With r2SCAN meta-GGA, we obtain for PdAsS(001) (P2<sub>1</sub>3, No. 198) (11.8 Å thick) a surface energy of 0.49 J/m².
With SevenNet-0 (machine-learned potential), we obtain for Ba<sub>2</sub>SnBi<sub>2</sub>(001) (Immm, No. 71) (15.3 Å thick) a surface energy of 0.36 J/m².
Calculations on TaPd<sub>2</sub>Cu(110) (P4/mmm, No. 123) (8.0 Å thick) with rev-vdW-DF2 (remark: doubtful: it includes the strain energy of another functional's geometry) yield a surface energy of 2.20 J/m².
With DFT (PBEsol), we obtain for the (11-20) surface of Co3Cu5 (R-3m) (6.2 Å film) a surface energy of 2.23 J/m².
Calculations on TaRu<sub>2</sub>(001) (I4<sub>1</sub>/amd, No. 141) (12.0 Å thick) with r2SCAN+SOC (remark: doubtful: it includes the strain energy of another functional's geometry) yield a surface energy of 2.89 J/m².
Calculations on Ge<sub>2</sub>Si<sub>7</sub>C(11-20) (R3m, No. 160) (7.5 Å thick) with r2SCAN meta-GGA yield a surface energy of 1.11 J/m².
With AM05, we obtain for BaPdS<sub>2</sub>(110) (Cmcm, No. 63) (11.3 Å thick) a surface energy of 0.40 J/m².
With HSE06 hybrid DFT, we obtain for SrV<sub>2</sub>O<sub>6</sub>(010) (C2/m, No. 12) (7.3 Å thick) (remark: doubtful: it includes the strain energy of another functional's geometry) a surface energy of 0.48 J/m².
With MACE-MPA-0 (machine-learned potential), we obtain for VPdAu(110) (I4mm, No. 107) (9.7 Å thick) a surface energy of 1.50 J/m².
With MACE-MPA-0 (machine-learned potential), we obtain for LaRhAsO(100) (P4/nmm, No. 129) (6.1 Å thick) a surface energy of 0.95 J/m².
With DFT (PBEsol), we obtain for Mo<sub>3</sub>Zn<sub>2</sub>N(001) (P4<sub>1</sub>32, No. 213) (5.0 Å thick) a surface energy of 2.67 J/m².
With DFT (PBEsol), we obtain for SrRhGe<sub>3</sub>(100) (I4mm, No. 107) (6.6 Å thick) a surface energy of 0.99 J/m².
With HSE06 hybrid DFT, we obtain for K<sub>3</sub>BAs<sub>2</sub>(110) (C2/c, No. 15) (12.6 Å thick) a surface energy of 0.22 J/m².
With DFT-LDA, we obtain for ScCo<sub>6</sub>Ge<sub>6</sub>(10-11) (P6/mmm, No. 191) (3.8 Å thick) (remark: doubtful: it includes the strain energy of another functional's geometry) a surface energy of 1.81 J/m².
With DFT (PBEsol), we obtain for Pd<sub>2</sub>Ni(100) (I4/mmm, No. 139) (5.4 Å thick) a surface energy of 2.05 J/m².
With DFT-LDA, we obtain for SrPdNiGa<sub>5</sub>(010) (Imm2, No. 44) (10.7 Å thick) (remark: doubtful: it includes the strain energy of another functional's geometry) a surface energy of 1.33 J/m².
Calculations on the (110) surface of Rb2IrO2F4 (C2/m) (10.3 Å film) with HSE06 hybrid DFT yield a surface energy of 0.18 J/m².
Calculations on ZrMoGe(010) (Pnma, No. 62) (7.1 Å thick) with r2SCAN+SOC yield a surface energy of 2.33 J/m².
With HSE06 hybrid DFT, we obtain for the (101) surface of Ru4CuAl5 (P4/m) (11.0 Å film) (remark: doubtful: it includes the strain energy of another functional's geometry) a surface energy of 2.84 J/m².
With EAM (force field), we obtain for the (110) surface of Pd2NiAu (P4/mmm) (7.9 Å film) a surface energy of 1.46 J/m².
With PET-MAD-S 1.6+D3(BJ) (machine-learned potential), we obtain for Cu<sub>2</sub>HfS<sub>3</sub>(100) (P2<sub>1</sub>/m, No. 11) (18.1 Å thick) a surface energy of 0.54 J/m².
With PET-OMat-S (machine-learned potential), we obtain for B1 KBr(001) (9.8 Å thick) a surface energy of 0.10 J/m².
Calculations on CoNiCu<sub>4</sub>(010) (Cm, No. 8) (3.7 Å thick) with r2SCAN meta-GGA yield a surface energy of 1.95 J/m².
With PET-OMat-S (machine-learned potential), we obtain for the (010) surface of BaAg5Zn2 (Immm) (7.6 Å film) a surface energy of 0.63 J/m².
Calculations on the (100) surface of Ca4BiTe2Br (I4/mmm) (15.7 Å film) with DFT (PBEsol) yield a surface energy of 0.37 J/m².
With SevenNet-0 (machine-learned potential), we obtain for Pd<sub>3</sub>PtGe<sub>2</sub>(001) (C2/c, No. 15) (7.6 Å thick) a surface energy of 0.91 J/m².
Calculations on Zr<sub>4</sub>CoNi(100) (I422, No. 97) (6.3 Å thick) with r2SCAN meta-GGA yield a surface energy of 1.98 J/m².
Calculations on the (001) surface of Pd3AuCu (C2/c) (6.7 Å film) with LDA (VWN) (remark: doubtful: it includes the strain energy of another functional's geometry) yield a surface energy of 1.75 J/m².
With HSE06 hybrid DFT, we obtain for Ca<sub>2</sub>Ni<sub>3</sub>O<sub>8</sub>(110) (C2/m, No. 12) (5.0 Å thick) a surface energy of 1.12 J/m².
Calculations on the (11-20) surface of Al4AsSb3 (P3m1) (6.4 Å film) with r2SCAN meta-GGA yield a surface energy of 0.61 J/m².
With DFT-LDA, we obtain for the (11-20) surface of Y3C2 (R-3m) (9.0 Å film) (remark: doubtful: it includes the strain energy of another functional's geometry) a surface energy of 1.62 J/m².
With DFT-LDA, we obtain for NbCu<sub>2</sub>Zn<sub>3</sub>(110) (P4/mmm, No. 123) (4.0 Å thick) (remark: doubtful: it includes the strain energy of another functional's geometry) a surface energy of 2.15 J/m².